First-principles data

crystal & symmetry & method & unscreened plasma energy of free electrons [eV] & least unscreened plasma energy over polarisations [eV] & lowest plasmon [eV] & plasmonic quality −ε1/ε2 at 633 nm & sunlight absorbed by an opaque piece [%] & daylight through a 10 nm film [%] \\
\hline
La$_{3}$Ni$_{7}$Si$_{4}$ & C2/m & r²SCAN & 2.69 & 2.20 & 14.38 & 0.20 & 43 & 28 \\